DFT results

formula; space group; functional; remark; energy of mixing from YGa and YSi in the Cmcm structure [meV/atom]
Y2GaSi; Pm; rSCAN; doubtful: it includes the strain energy of another functional's geometry; -23.50